Calculated properties

r2SCAN+rVV10 run on BiIn2Se4 in I4/m finished: modulus of rigidity = 14.8 GPa, Young's modulus E = 36.4 GPa, Poisson ratio (ν) = 0.23, crystallographic density Dx = 6.03 g/cm3, bulk modulus B = 21.6 GPa, AU = 1.3
r2SCAN run on MoCr2C in Cmcm finished: modulus of rigidity = 160 GPa, Young's modulus E = 412 GPa, Poisson ratio (ν) = 0.29, crystallographic density Dx = 8.41 g/cm3, bulk modulus B = 321 GPa, AU = 0.25